[DFT-PBEsol] ordered CsYS1.5Te0.5 [No. 156], (11-20)-oriented surface, t_film = 8.3 Å: CBM depth below vacuum = 2.06 eV
[SevenNet-0 (machine-learned potential)] PtHfSr [No. 129] (remark: doubtful: it relaxed to a cell whose proportions differ from the given one's by over 8%): c44 = 11.92 GPa, isotropic Poisson ratio (VRH) = 0.362, isotropic aggregate VP = 2.487 km/s, transverse sound velocity vt of the polycrystalline aggregate = 1.156 km/s, elastic Debye temperature θD = 127.3 K